Computed values

BaSnS3 (space group #62), (001)-oriented surface, 14.5 Å thick layer
functional: LDA
remark: doubtful: it includes the strain energy of another functional's geometry
surface energy γ: 0.7 J m⁻²